Calculated properties

With harmonic free energies on RPBE//rev-vdW-DF2, we obtain for an adlayer of NH3 on Si-terminated Mo5Si3(110) (1.01 nm² cell) (remark: not checked against measurements; rough, and ignores reactions) an equilibrium θ under NH₃ (10 Pa, 200 °C) of 0.0 per nm², an equilibrium θ under NH₃ (10 Pa, 300 °C) of 0.0 per nm² and an equilibrium θ under NH₃ (10 Pa, 400 °C) of 0.0 per nm². Calculations on the I* adlayer on C54-TiSi₂(131) (Si/Ti termination, a < b < c) (1.11 nm² of surface per periodic cell) with harmonic free energies on r²SCAN+rVV10//rev-vdW-DF2 (remark: not checked against measurements; rough, and ignores reactions) yield an equilibrium θ under I2 (10 Pa, 200 °C) of 5.4 per nm², an equilibrium θ under I2 (10 Pa, 300 °C) of 5.4 per nm² and an equilibrium θ under I2 (10 Pa, 400 °C) of 5.4 per nm². With harmonic free energies on rev-vdW-DF2, we obtain for PF₃ adsorbed on Co/Si-terminated CoSi₂(110) (1.21 nm² of surface per periodic cell) (remark: not checked against measurements; rough, and ignores reactions) an equilibrium θ under PF₃ (10 Pa, 200 °C) of 3.3 per nm², an equilibrium θ under PF₃ (10 Pa, 300 °C) of 0.0 per nm² and an equilibrium θ under PF₃ (10 Pa, 400 °C) of 0.0 per nm². Calculations on the PF₃ adsorbate layer on the mixed Ni–Si termination of NiSi(010) (axis convention b < a < c) (1.16 nm² of surface per periodic cell) with harmonic free energies on rev-vdW-DF2 (remark: not checked against measurements; rough, and ignores reactions) yield an equilibrium θ under PF₃ (10 Pa, 200 °C) of 0.0 per nm², an equilibrium θ under PF₃ (10 Pa, 300 °C) of 0.0 per nm² and an equilibrium θ under PF₃ (10 Pa, 400 °C) of 0.0 per nm².